First-principles data

## LiYVWO6 (P42/n)
r2SCAN+U results
total magnetic moment per atom: 0.0 μ_B/atom

## YGeSbTe4 (P21/m, No. 11)
r2SCAN results
total magnetic moment per atom: 0.0 μ_B/atom

## Mg9GaO8 (P-3m1)
r2SCAN results
total magnetic moment per atom: 0.0 μ_B/atom

## copper sesquioxide (Cu2O3) (I-4m2, No. 119)
r2SCAN results
remark: the magnetic order is undecided
total magnetic moment per atom: 0.0 μ_B/atom